RhAl [Pm-3m], Fe migration by the vacancy mechanism, on Al's site, paired with a vacancy of Al / optB86b-vdW on r²SCAN geometries (remark: not checked against measurements; activation energies built on it missed their lab check) / migration barrier (in all three dimensions): 2.52 eV / top of the highest hop in which the guest moves (above the lowest guest-vacancy pair): 2.52 eV
Ru2Al3 [I4/mmm], La migration by the vacancy mechanism, on Ru's site, paired with a vacancy of Ru / optB86b-vdW on r²SCAN geometries (remark: not checked against measurements; activation energies built on it missed their lab check) / migration barrier (within the (001) plane): 3.86 eV / upper bound on the migration barrier (in all three dimensions): 7.88 eV / top of the highest hop in which the guest moves (above the lowest guest-vacancy pair): 3.86 eV
hexagonal NbN [P-6m2, No. 187], vacancy-assisted gallium migration, substituting for N, as a complex with a vacant N site / RPBE on r²SCAN geometries (remark: not checked against measurements; activation energies built on it missed their lab check) / migration barrier (within the (001) plane): 3.04 eV / upper bound on the migration barrier (in all three dimensions): 5.10 eV / top of the highest hop in which the guest moves (above the lowest guest-vacancy pair): 1.62 eV
hexagonal NbSi2 [P6222, No. 180], diffusion of interstitial germanium / optB86b-vdW on r²SCAN geometries (remark: not checked against measurements) / migration barrier (along [001]): 0.83 eV / migration barrier (in all three dimensions): 1.17 eV / solution energy at the highest saddle (against bulk Ge): 4.37 eV / energy of the true interstitial above the lowest form, where it takes a host atom's site: 0.45 eV / migration barrier as a true interstitial, never resting on a host atom's site: 1.53 eV